Simulation summary

m-ZrO2 (011) slab in vacuum (P21/c, 8 cation layers), with 2 × (O replaced by 2 F) on each face per 38 Å² cell by r2SCAN+rVV10 (remark: not checked against measurements) → average bond length of 3-fold coordinated surface O 2.09 angstrom, average Bader charge of surface O_3c -1.31 e
In-Ga-Zn oxide (amorphous, 5:1:3 metal atomic ratio), In atom (neighbours O at 2.05, 2.12 and 2.16 Å; H at 1.71 and 2.39 Å; nearest metal Zn at 2.99 Å; 1.71 Å from the defect) at an O vacancy holding two H (charge 0; as two H on metals; the missing O was bonded to 3 In and 1 Ga; nearest metals Ga at 1.9 Å, In at 2.3 Å, In at 2.3 Å, In at 2.4 Å and In at 3.5 Å) by HSE06 ΔSCF on r2SCAN geometries (remark: not checked against measurements; a learned potential made the glass) → In 3d core-level binding energy shift relative to the In average in the defect-free film 0.27 eV
Rh3P2 (P-4m2) by r²SCAN (remark: the lattice has imaginary phonons at 295 K in one or more functionals) → a 3.345 angstrom, c-axis lattice parameter 6.204 angstrom
splitting of the Si–Si linkage of SiH3-SiH3 (a cluster representing silicon) by HCl dissolved in water, 3 further explicit waters, etchant at 1 mol/L, its parts already together, direct path with no adduct by r2SCAN-D4/SMD//B3LYP-D4 (remark: this method missed its lab check) → Gibbs energy of activation at 25 °C taken as the largest increase from the reactants or any preceding minimum 135.8 kJ mol⁻¹, common logarithm of the transition-state theory (TST) rate per bond per second with 1 molar pre-associated etchant at 25 °C -11.0
gaseous SnMe2(OH), name: hydroxodimethyltin by ωB97M-V without VV10//ωB97X-D3(BJ) → magnitude of the dipole moment 1.91 D
cathodic reaction of [SnF3(OH)2(H2O)]⁻ with 2 H⁺ and 2 e⁻ to give [SnF3]⁻ and 3 H2O in aqueous media by ωB97M-V/SMD//B3LYP-D4 with 12 explicit outer waters (remark: the method's mean absolute error on like measurements is 0.19 V) → standard potential E° vs. SHE 0.15 V
third transition state in the aqueous cleavage of the Si-O bond of SiF3-OSi(OH)3 (a cluster model of SiO2) by water (helped by H2SO4), 3 further explicit waters, etchant at 1 mol/L, its parts already together, associative path; at this point: H transfer by B3LYP-D4/C-PCM → Si(central)–O(leaving) bond length 1.849 angstrom, imaginary frequency (absolute value) 456 cm⁻¹
amorphous Al2O3 surface with an OH density of 7.2 nm⁻², reaction [C6H5N]H* + AlMe2(OiPr) → [C6H5N]AlMe(OiPr)* + CH4 (AlMe2(OiPr) = isopropoxodimethylaluminium) at a full inhibitor layer of aniline (bound by aniline + OH* → C6H6N* + H2O; 4.5 per nm²), less one molecule per cell,, 1.11 nm² cell, gas at 10 Pa by transition-state theory on r2SCAN+rVV10 (remark: not checked against measurements; one patch of a glass that a learned potential made; the slab has a lower form; with estimated vibrations) → common logarithm of the net per-site reaction rate in s⁻¹ at 150 °C, competition from other reactions ignored -5.8, common logarithm of the net per-site reaction rate in s⁻¹ at 250 °C, competition from other reactions ignored -5.8, common logarithm of the net per-site reaction rate in s⁻¹ at 350 °C, competition from other reactions ignored -5.8